Calculated properties

single Zr atom adsorbed at the B step edge (triangular microfacet) of Al(111) by r²SCAN+rVV10 (remark: this method missed its lab check on barriers; the adatom is metastable, as it's lower once it enters or rearranges the surface) → upper-terrace surface diffusion activation energy, hop mechanism 0.241 eV, energy barrier for hops parallel to the step, at its lower edge 0.192 eV, step-edge crossing barrier for a downward hop, referenced to the adatom at the upper edge 0.992 eV, Schwoebel barrier for hopping over the step edge (descent saddle less terrace saddle) 1.009 eV, Ea for step descent by exchange (initial state at the upper step edge) 0.013 eV, ESB for descent by exchange (descent transition state relative to terrace transition state) 0.031 eV
cubic Y2O3, substitutional Bi on the Y site (Bi_{Y}), 6-coordinate Y site, mean Y–O bond length 2.28 Å, spin-only moments 0 μB (charge +2) and 1 μB (charge +1) by DD-r²SCAN + one-dimensional multiphonon theory with HSE06 coupling (remark: one charge is never the lowest (negative U); from an extrapolated curve; other routes probably dominate; such values missed their lab check badly, and real capture can be far faster) → direct multiphonon electron capture cross-section at 300 K, charge state +2 3.6e-23 cm²
monolayer H-WTe2 on a polar CuInP2S6 monolayer, √3×√3 on 1×1 cells, rotated by 30°, the polar layer strained to fit, as the polar layer's dipole switches from away from H-WTe2 to toward it by HSE06-D3(BJ) on r²SCAN+rVV10 geometries (remark: not checked against measurements) → shift of the electrostatic potential in the vacuum above relative to that in the vacuum below 1.091 V
aqueous H2F3⁻ scission of the Si-O bond of Si(OH)2-O within the cyclic cluster Si(OH)2O(SiH2O)3, a SiO2 model, 1 M etchant, 3 more waters treated explicitly, associative channel by LC-ωPBE-D3(BJ)/SMD//B3LYP-D4 (remark: this method missed its lab check; the change with temperature is unreliable) → decadic logarithm of the Eyring–Polanyi rate per bond in s⁻¹ at 80 °C with etchant at 1 mol dm⁻³ 4.0
scandium-doped GaSb (F-43m) with a dopant concentration of 5.5×10²⁰ atoms/cm³ (3.12% of the gallium replaced), ordered doping with neutral centers, lattice parameters constrained to undoped r2SCAN+rVV10 values, excluding spin-orbit coupling by LAK on r²SCAN geometries (remark: the same calculation in HSE06 missed its lab check) → theoretical Eg(doped) − Eg(undoped), taken between host-like band edges 0.120 eV
α-cristobalite SiO2(101) slab bearing 4.9 single silanols (≡Si-OH) per square nanometer of surface, band of the Ge-O stretch of OH bonded to Ge (one mode per cell) at the reacting site before the step Ge-O-H* + Hf(NMe2)4 → Ge-O-Hf(NMe2)3* + HNMe2 (earlier: GeCl4 binds at O-H and loses Cl as HCl, then H2O replaces the grafted group's Cl with OH, releasing HCl (three times)), lateral cell size 1.6 nm² by rev-vdW-DF2 (remark: such values missed their lab check in r2SCAN+rVV10) → wave number (harmonic) 694 1/cm
amorphous indium gallium oxide with an atomic In:Ga ratio of 1:2, 48 Ga atoms, non-defective cell, melt-quench realization 3 by r²SCAN with semicore states (remark: such values missed their lab check; a learned potential made the glass) → average magnitude of the ⁷¹Ga quadrupole coupling constant C_Q over all Ga atoms 18.5 MHz, ⟨abs(C_Q)⟩ of ⁷¹Ga over the 26 sites with 4 Ga–O bonds each 19.1 MHz, ⟨abs(C_Q)⟩ of ⁷¹Ga over the 18 sites with 5 Ga–O bonds each 18.9 MHz, ⟨abs(C_Q)⟩ of ⁷¹Ga over the 4 sites with 6 Ga–O bonds each 13.1 MHz
N_O near the a-SiO2/a-InGaZnO4 interface, 6.5 Å into the amorphous InGaZnO4 from interface 1, at a site bonded to 1 Ga + 1 In + 1 Zn, Fermi level at the VBM of amorphous InGaZnO4, against N2 molecules and O2 molecules by HISS (remark: one site in one model; not checked against measurements) → formation energy of the defect with charge q = +2 -0.71 eV, formation energy of the defect with charge q = 0 4.75 eV, formation energy of the defect with charge q = -1 7.20 eV